formula; space group; case; functional; remark; result; expt.
W2MoSi6; Fmmm; (001) surface, 13.6 Å film; revPBE; doubtful: it includes the strain energy of another functional's geometry; surface energy γ 2.24 J m⁻²; -
tetragonal ZnCdHg2S4; P-42m, No. 111; -; optB88-vdW; doubtful: the gap is so narrow that the bands may be inverted; electron effective mass m* 0.04 mₑ; -
orthorhombic CrMnB2; Amm2, No. 38; neutral antisite manganese on the chromium sublattice (MnCr), 24 atoms/cell; PBEsol; -; "electronic density of states near the Fermi level (within about 0.4 eV) 0.765 states/eV per atom; degree of spin polarisation around EF 24.02 %; total spin magnetic moment of the cell 11.46 Bohr magnetons; highest spin moment of any atom 1.571 Bohr magnetons"; -
cubic Li; Fm-3m, No. 225; (1 1 0) face, slab thickness = 6.1 Å; PBE; -; theoretical band gap Eg 0.00 eV; bulk Li (phase not stated): band gap 0 eV (a metal, no gap)
tetragonal LaRhGe3; I4mm, No. 107; (1 0 0) face, slab thickness = 4.4 Å; vdW-DF-C09; -; electronic density of states near the Fermi level (within about 0.2 eV) 0.705 states/eV per atom; -
orthorhombic LaAlO3; Imma, No. 74; -; PBE; -; "theoretical maximum bandgap in the neighbourhood of the Fermi energy 3.822 eV; theoretical energy of the lowest unoccupied state relative to the highest occupied state 3.822 eV"; LaAlO3 (perovskite, R-3c): band gap 5.6 eV
monoclinic SbBr3; C2/m, No. 12; sheet, layer count 2; PET-OMat-S+D3(BJ) (machine-learned potential); -; cleavage energy Ecl 0.18 J m⁻²; -
monoclinic Hg6SeTe5; Cm, No. 8; (0 1 0) face, slab thickness = 13.7 Å; PBEsol; -; "mean NN distance 2.729 Å; slab thickness between the outermost nuclei 11.91 Å; shortest interatomic distance 2.613 Å"; -
MgZn2Te3; P3m1; (11-20) surface, 8.7 Å film; HSE06@PBE; -; VBM depth below vacuum 5.89 eV; -
trigonal HfPtSe4; P-3m1, No. 164; -; vdW-DF; -; heat of formation -0.85 eV/atom; -
α-GeTe; R3m; (11-20) surface, 8.5 Å film; r2SCAN; -; VBM depth below vacuum 4.87 eV; -
monoclinic TiSnPt2S2Se6; Cm, No. 8; -; rev-vdW-DF2; -; "ρ 6.730 g/cc; mean NN distance 2.475 Å; length of lattice vector a 24.23 Å; lattice parameter b 3.677 Å; cell parameter along the c axis 6.260 Å; cell angle beta (conventional cell) 104.4 deg"; -
ReO3-type WO3; -; neutral oxygen vacancy (VO), 32-site supercell, μ_W at the W-rich limit; PBEsol; doubtful; energy of formation 0.61 eV; -
triclinic Ge3Si5; P1, No. 1; silicon-site phosphorus (PSi) (site 5 of 5), site fraction 1/20; vdW-DF; doubtful: it includes the strain energy of another functional's geometry; ΔE_sub 0.52 eV; -
rhombohedral FeIrCo12; R-3, No. 148; -; LDA; -; theoretical band gap Eg 0.00 eV; -
tetragonal Si3Ge; P-4m2, No. 115; -; LDA; -; B0 91 GPa; -
triclinic NbWS4; P1, No. 1; -; PBE+D3(BJ); -; theoretical band gap Eg 0.00 eV; -
M-YTaO4; C2/c, No. 15; (0 1 0) face, slab thickness = 5.5 Å; PBE; -; "mean NN distance 1.926 Å; slab thickness between the outermost nuclei 4.729 Å; shortest interatomic distance 1.867 Å"; -
tetragonal Co2B; I4/mcm, No. 140; (1 0 1) face, slab thickness = 4.8 Å; optB88-vdW; -; "electronic density of states near the Fermi level (within about 0.2 eV) 1.232 states/eV per atom; degree of spin polarisation around EF -69.09 %; highest spin moment of any atom 1.127 Bohr magnetons"; -
FeCoPd; I4mm; (110) surface, 9.7 Å film; PBEsol; -; work function 4.80 eV; -
monoclinic Sb6SSe2Te6; Cm, No. 8; -; r²SCAN+D3(BJ); -; theoretical direct gap Eg,dir 0.388 eV; -
CdI2-type NiO2; -; sheet, number of layers: 1; rev-vdW-DF2; -; "mean NN distance 1.875 Å; thickness d from the bottommost to the topmost atom 1.891 Å; length of lattice vector a 2.804 Å"; -
MgZn4Te5; R3m; (11-20) surface, 6.6 Å film; PBE; -; CBM depth below vacuum 3.52 eV; -
InAlPAs; Pmm2; Mg substituting for Al, 1 in 8; r2SCAN; doubtful; ΔE_sub 0.78 eV; -